Cr in Im-3m
functional: GGA-PBE
remark: doubtful
unit cell dimension a: 2.846 Å
crystallographic density D_x: 7.492 g cm⁻³
mean nearest-neighbour distance: 2.465 Å
average nearest-neighbor distance around Cr (CN = 8): 2.465 Å
expt.: a = 2.89 Å (α, bcc, Pd-containing alloy, lattice constant unchanged from pure Cr), density 7.2 g/cm³ (at STP)